We ran r²SCAN molecular dynamics on the recoil ejection of SiH3 from the surface of Si(111), with one H on each top Si atom, then modified (added H: 5.2 per nm²) (kick along the outward normal to the group SiH3 as a whole, which has 1 Si-Si bond to the surface and whose Si lies 0.55 Å below the highest atom, 1.15 nm² cell at 0 K, one trajectory after a recoil of 3.931 eV) and found that its largest displacement in the slab (as the SiH3 comes clear) is 0.42 Å.
We ran r²SCAN molecular dynamics on the recoil ejection of SiF from the surface of β-Si3N4(0001) with 6.0 F and 6.0 NH per nm² (kick along the outward normal to the group SiF as a whole, which has 3 Si-N bonds to the surface and whose Si lies 1.28 Å below the highest atom, 1.50 nm² cell at 0 K, one trajectory after a recoil of 21.86 eV) and found that its largest displacement in the slab (as the SiF(NH) comes clear) is 0.65 Å.